DFT (PBEsol) gives MgCu2SiS2Se2 (Fmm2) an isotropic aggregate V_S of 2.521 km s⁻¹ and a Debye temperature from elastic constants of 311.3 K.
EAM (force field) gives CoNi3Al8 (Pm-3m) an isotropic aggregate V_S of 2.841 km s⁻¹ and a Debye temperature from elastic constants of 386.6 K.
DFT (PBEsol) predicts that Mn3Pd2 (P4/mmm) (remark: not the ground state; doubtful) has an isotropic aggregate V_S of 2.505 km s⁻¹ and a Debye temperature from elastic constants of 350.0 K.
DFT (PBEsol) gives Ag2ZnIn (Cmmm) an isotropic aggregate V_S of 1.355 km s⁻¹ and a Debye temperature from elastic constants of 176.5 K.
DFT (PBEsol) predicts that Li2YBiTe4 (P2/m) has an isotropic aggregate V_S of 1.849 km s⁻¹ and a Debye temperature from elastic constants of 201.1 K.
PET-OMAD-S (machine-learned potential) gives K2Li2SeS (Imma) an isotropic aggregate V_S of 2.554 km s⁻¹ and a Debye temperature from elastic constants of 299.2 K.
MACE-MPA-0 (machine-learned potential) gives Sr3CaPt4Ga2 (C2) an isotropic aggregate V_S of 1.904 km s⁻¹ and a Debye temperature from elastic constants of 220.8 K.
MACE-MPA-0 (machine-learned potential) predicts that CsKCd2OSe2 (Cm) has an isotropic aggregate V_S of 1.456 km s⁻¹ and a Debye temperature from elastic constants of 156.1 K.
r2SCAN meta-GGA predicts that CsSnAlF6 (P1) (remark: doubtful) has an isotropic aggregate V_S of 1.744 km s⁻¹ and a Debye temperature from elastic constants of 222.3 K.
DFT (PBEsol) predicts that Sn2Te2SeS (Pm) has an isotropic aggregate V_S of 1.259 km s⁻¹ and a Debye temperature from elastic constants of 138.6 K.
DFT (PBEsol) gives Na2Li4PSb (Pmm2) an isotropic aggregate V_S of 2.477 km s⁻¹ and a Debye temperature from elastic constants of 300.6 K.
r2SCAN meta-GGA predicts that Tl2In2BrCl5 (P1) has an isotropic aggregate V_S of 0.843 km s⁻¹ and a Debye temperature from elastic constants of 88.94 K.
DFT (PBEsol) predicts that MgZn3S2Te2 (Amm2) has an isotropic aggregate V_S of 2.232 km s⁻¹ and a Debye temperature from elastic constants of 257.0 K.
MACE-MPA-0 (machine-learned potential) predicts that Y6Pd2LiAg3 (I4mm) has an isotropic aggregate V_S of 2.070 km s⁻¹ and a Debye temperature from elastic constants of 240.1 K.
Stillinger-Weber (force field) gives Zn5S3TeSe (P1) an isotropic aggregate V_S of 2.707 km s⁻¹ and a Debye temperature from elastic constants of 320.7 K.
DFT (PBEsol) predicts that Sr2CaZn2P4 (C2/m) has an isotropic aggregate V_S of 3.071 km s⁻¹ and a Debye temperature from elastic constants of 366.3 K.
DFT (PBEsol) gives BaMgSe2 (Pmmn) an isotropic aggregate V_S of 2.159 km s⁻¹ and a Debye temperature from elastic constants of 236.2 K.
DFT (PBEsol) gives Sc2Cu2S2TeSe (Cm) an isotropic aggregate V_S of 2.518 km s⁻¹, a Debye temperature from elastic constants of 308.0 K and a reciprocal of the direction-averaged inverse hole effective mass of 0.269 mₑ.
MACE-MPA-0+D3(BJ) (machine-learned potential) gives Hg2SeS (P1) an isotropic aggregate V_S of 1.272 km s⁻¹ and a Debye temperature from elastic constants of 144.2 K.
DFT (PBEsol) gives CuHg2GaTe2S2 (P1) an isotropic aggregate V_S of 1.744 km s⁻¹ and a Debye temperature from elastic constants of 197.8 K.
DFT (PBEsol) gives InGaS2 (Pmn21) an isotropic aggregate V_S of 2.278 km s⁻¹ and a Debye temperature from elastic constants of 271.2 K.
HSE06 hybrid DFT gives Cs3La2ScS6 (Cm) an isotropic aggregate V_S of 2.223 km s⁻¹ and a Debye temperature from elastic constants of 236.2 K.
DFT (PBEsol) predicts that LaHgHfAs3 (P21/m) has an isotropic aggregate V_S of 2.050 km s⁻¹ and a Debye temperature from elastic constants of 241.6 K.
DFT-LDA gives Pb2Cd2S3Te (Cm) (remark: doubtful: it relaxed to a cell whose proportions differ from the given one's by over 8%) an isotropic aggregate V_S of 1.797 km s⁻¹ and a Debye temperature from elastic constants of 208.0 K.